WNbSe2Te2 (P3m1), neutral Nb on the W site (NbW), 24-atom supercell, referenced to the pure elements by PBE+D3(BJ) -> energy of formation -1.09 eV
Hf3ZrO8 (P-42m), neutral O vacancy (next to 1 Hf and 1 Zr), 48-atom cell, from the pure elements by DFT-PBE -> energy of formation 5.80 eV
ordered InGa0.5Al0.5O3 (P-6m2), neutral In self-interstitial (In(i)), 30-atom supercell, referenced to the pure elements by PBEsol+D3(BJ) (remark: doubtful: it includes the strain energy of another functional's geometry) -> energy of formation 4.56 eV
ordered Cd0.5Zn0.5S0.75Se0.25 (P3m1), neutral S on the Se site (SSe), 32-atom supercell, referenced to the pure elements by DFT-PBEsol -> energy of formation -0.30 eV